DFT results

* ZrCo2SiB (I4mm): r2SCAN meta-GGA interband ε2 (3 eV) 12, interband ε2 (5 eV) 9.4